Simulation summary

VSnPtSe6 [P3m1]
functional: LDA
density of states within about 0.2 eV of the Fermi level: 0.383 states/eV per atom
spin polarisation near the Fermi level: 69.73 %
largest spin moment on one atom: 1.319 μB

MoFeGa [I4mm]
functional: r²SCAN
remark: doubtful
density of states within about 0.2 eV of the Fermi level: 0.683 states/eV per atom
mean Fermi velocity: 3.200 10⁵ m/s
shear modulus (Hill average): 104.0 GPa
Young's modulus (Hill average): 270.3 GPa
elastic constant C11: 351.5 GPa
elastic constant C12: 140.9 GPa

Fe2Co3PtNi2 [Cmmm]
functional: LDA
density of states within about 0.2 eV of the Fermi level: 0.912 states/eV per atom
spin polarisation near the Fermi level: -33.36 %
shear modulus (Hill average): 117.9 GPa
Young's modulus (Hill average): 306.2 GPa
largest spin moment on one atom: 2.610 μB
orbital moment of the most magnetic element: 0.063 μB

BaCa2Al2Ga2 [R-3m]
functional: GGA-PBEsol
density of states within about 0.2 eV of the Fermi level: 0.561 states/eV per atom

Zr4ZnSnC2 [P-6m2]
functional: BEEF-vdW
density of states within about 0.2 eV of the Fermi level: 0.596 states/eV per atom

Pb2CGe [R3m], +0.75% uniaxial strain along [0001]
functional: r²SCAN
density of states within about 0.2 eV of the Fermi level: 0.234 states/eV per atom
mean Fermi velocity: 5.758 10⁵ m/s
energy relative to the unstrained cell: 0.426 meV/atom
uniaxial stress, positive in tension: 0.680 GPa

CuTiNS [R-3m], at 8 GPa
functional: LDA
density of states within about 0.2 eV of the Fermi level: 0.125 states/eV per atom

RuCoSi [P4/nmm], +3% biaxial strain in the (001) plane, other dimensions held
functional: GGA-PBEsol
density of states within about 0.2 eV of the Fermi level: 1.115 states/eV per atom
spin polarisation near the Fermi level: 11.35 %
largest spin moment on one atom: 0.618 μB
energy relative to the unstrained cell: 30.99 meV/atom
mean in-plane stress, positive in tension: 13.27 GPa

TiNi6Pb [P4/mmm], on the lattice of TiNi6Ge
functional: BLYP
density of states within about 0.2 eV of the Fermi level: 0.361 states/eV per atom

Sr2Ni3Ag4 [Fmmm]
functional: HSE12
density of states within about 0.2 eV of the Fermi level: 0.247 states/eV per atom

HfTa3Si2Ge2 [Pm]
functional: LDA
density of states within about 0.2 eV of the Fermi level: 0.549 states/eV per atom

RbTiBr3 [P63/mmc]
functional: LDA
density of states within about 0.2 eV of the Fermi level: 0.569 states/eV per atom
spin polarisation near the Fermi level: 73.08 %
largest spin moment on one atom: 1.051 μB

scandium disilicide [Fm-3m]
functional: rSCAN
density of states within about 0.2 eV of the Fermi level: 0.469 states/eV per atom
mean Fermi velocity: 7.905 10⁵ m/s

TiNi2Zn [P4/mmm]
functional: GGA-PBEsol
density of states within about 0.2 eV of the Fermi level: 0.844 states/eV per atom
mean Fermi velocity: 2.892 10⁵ m/s
shear modulus (Hill average): 52.80 GPa
Young's modulus (Hill average): 143.6 GPa
elastic constant C11: 201.8 GPa
elastic constant C12: 166.7 GPa

Au5Sn [C2/m]
functional: WC
density of states within about 0.2 eV of the Fermi level: 0.284 states/eV per atom

LuCo [Cmcm]
functional: SCAN
remark: doubtful: the average over energy may be far from the value at the Fermi level itself, and can even change the other way
density of states within about 0.2 eV of the Fermi level: 0.892 states/eV per atom

Zn4GeSb3 [Pm-3m], on the lattice of Au4GeSb3
functional: GAM
density of states within about 0.2 eV of the Fermi level: 0.586 states/eV per atom

ZrIr2Pd [P4/mmm]
functional: vdW-DF-cx
density of states within about 0.2 eV of the Fermi level: 0.672 states/eV per atom
mean Fermi velocity: 4.748 10⁵ m/s
shear modulus (Hill average): 133.7 GPa
Young's modulus (Hill average): 342.3 GPa
elastic constant C11: 394.4 GPa
elastic constant C12: 187.0 GPa

RuAl3Co2 [P3m1]
functional: mTASK
density of states within about 0.2 eV of the Fermi level: 0.543 states/eV per atom
spin polarisation near the Fermi level: -44.26 %
largest spin moment on one atom: 2.220 μB

Ba5AuZn4 [P4/mmm], +0.75% uniaxial strain along [100]
functional: BEEF-vdW
density of states within about 0.2 eV of the Fermi level: 0.924 states/eV per atom

Mo2As3 [C2/m]
functional: MS-B86bl
density of states within about 0.2 eV of the Fermi level: 0.391 states/eV per atom

ordered PbTe0.5Se0.5 [P4/mmm], on the lattice of Ba2TeSe
functional: r²SCAN
density of states within about 0.2 eV of the Fermi level: 0.414 states/eV per atom
mean Fermi velocity: 3.091 10⁵ m/s

Sn2Si2CGe3 [Cmm2], +1.5% shear strain between [001] and [010]
functional: MS-PBEl
density of states within about 0.2 eV of the Fermi level: 0.130 states/eV per atom

GaBiS [C2/m], -0.5% biaxial strain in the (100) plane
functional: rev-vdW-DF2
density of states within about 0.2 eV of the Fermi level: 0.050 states/eV per atom
energy relative to the unstrained cell: 0.297 meV/atom
mean in-plane stress, positive in tension: -0.268 GPa

DyZnSi [P-6m2]
functional: SCAN+rVV10
density of states within about 0.2 eV of the Fermi level: 1.494 states/eV per atom
mean Fermi velocity: 1.622 10⁵ m/s
spin polarisation near the Fermi level: -76.30 %
largest spin moment on one atom: 4.892 μB

La3Rh2NiSn3 [P-62m]
functional: GGA-PBEsol
density of states within about 0.2 eV of the Fermi level: 0.584 states/eV per atom
shear modulus (Hill average): 43.85 GPa
Young's modulus (Hill average): 114.9 GPa
elastic constant C11: 148.7 GPa
elastic constant C12: 70.98 GPa
elastic constant C13: 77.88 GPa

AlCu6 [C2/m]
functional: r²SCAN
density of states within about 0.2 eV of the Fermi level: 0.284 states/eV per atom

TiNiSi3 [Cmmm]
functional: r²SCAN
density of states within about 0.2 eV of the Fermi level: 0.264 states/eV per atom

UIr2Si2 [P4/nmm]
functional: LDA
remark: not the ground state
density of states within about 0.2 eV of the Fermi level: 1.541 states/eV per atom
spin polarisation near the Fermi level: 70.56 %
largest spin moment on one atom: 0.930 μB
expt.: ordered moment = 0.1 μB (CaBe2Ge2 type, for U, neutron diffraction)

MnInAl2 [I4/mmm]
functional: GGA-PBEsol
density of states within about 0.2 eV of the Fermi level: 0.377 states/eV per atom
mean Fermi velocity: 3.674 10⁵ m/s
spin polarisation near the Fermi level: 57.46 %
largest spin moment on one atom: 2.107 μB
magnetocrystalline anisotropy (positive for an easy axis): 0.061 meV/atom
magnetocrystalline anisotropy per volume (positive for an easy axis): 0.627 MJ/m³

ZnY2Pd3 [P4/mmm], +1% biaxial strain in the (001) plane
functional: LDA
remark: doubtful: the k-mesh, or the interpolation on it, may be too coarse
density of states within about 0.2 eV of the Fermi level: 0.484 states/eV per atom
energy relative to the unstrained cell: 2.084 meV/atom
mean in-plane stress, positive in tension: 1.826 GPa

Hf4AuIn3 [I4/mmm]
functional: vdW-DF-cx
density of states within about 0.2 eV of the Fermi level: 0.739 states/eV per atom